Q: What does HSE06 ΔSCF on r2SCAN geometries give for Al on Hf's site next to a vacancy of O in monoclinic HfO2 in P21/c (charge -1, on the O site with 4 Hf at 2.14 to 2.25 Å, atom: Hf with 6 O at 2.06 to 2.24 Å, 2.1 Å from the defect) (remark: such values missed their lab check, which had only other elements; the frozen core may make Hf's shifts 10 to 20% too large)?
A: The binding-energy shift of the Hf 4f photoemission peak from its position in the defect-free material is -1.02 eV.

Task: estimate the PBEsol ΔSCF on HSE06 geometries result for a Hf atom (bonded to 7 O at 2.04 to 2.25 Å; 6.2 Å into the monoclinic HfO2 from the interface) in a stack of m-phase HfO₂(001) on an amorphous SiO₂ layer (remark: atoms' shifts narrowly missed their lab check; one small model of the interface; the frozen core made Hf's shifts 21% too large in test molecules).
Answer: Hf 4f binding energy shift with respect to the average peak position within the monoclinic HfO₂ 0.06 eV, initial-state part of the Hf 4f shift (relative to the mean line inside the monoclinic HfO2) 0.07 eV and final-state (screening) part of the Hf 4f shift (relative to the mean line inside the monoclinic HfO2) -0.01 eV

Q: What does r2SCAN ΔSCF give for a Hf atom (bonded to 6 O at 1.95 to 2.20 Å; bonded to the added O; 3.9 Å into the amorphous HfO2 from the electrode's outer plane) at interstitial O (4.3 Å into the amorphous HfO2 from the electrode's outer plane) in a stack of amorphous HfO2 between TiN(001) electrodes with 5.2 more O per nm² (remark: atoms' shifts narrowly missed their lab check; one small model of the interface; the stack has a lower, rebuilt form; includes a wider rearrangement of the stack; atoms move off their sites; the frozen core made Hf's shifts 21% too large in test molecules)?
A: The Hf 4f chemical shift relative to the same atom in the absence of the defect is -0.19 eV.